Calculated properties

[r2SCAN meta-GGA] BaMnTeO6 (P312): modulus of rigidity = 47 GPa, elastic modulus (E) = 122 GPa
[r²SCAN+rVV10] Sc3Sb2Se (Immm, orthorhombic): modulus of rigidity = 48 GPa, elastic modulus (E) = 118 GPa
[r2SCAN meta-GGA] TiPtZn2 (F-43m, cubic): modulus of rigidity = 33 GPa, elastic modulus (E) = 93 GPa
[DFT (PBEsol)] BaZn2Sb2 (Pnma): modulus of rigidity = 22 GPa, elastic modulus (E) = 58 GPa